We ran r²SCAN on diffusion of carbon-site nitrogen via carbon vacancies in 3C-SiC (path: the lowest for long-range travel, charge +2) (remark: a rival form or path lies close; the pair may not be bound; not checked against measurements) and found that its minimum eigenvalue of ΔP_ij = P_ij(saddle) − ⟨P_ij(ground state)⟩, averaged over orientations, P being the elastic dipole tensor (positive for expansion) is -12.3 eV, its intermediate principal value of the saddle-point elastic dipole tensor relative to the orientation-averaged ground state (positive = expansive) is -4.7 eV and its highest principal value of the activation elastic dipole tensor (saddle point minus orientation-averaged ground state, positive for expansion) is 26.1 eV.